Simulation summary

[DFT (r2SCAN)] ScNiBN (P4/nmm): ΔHf = -1.22 eV per atom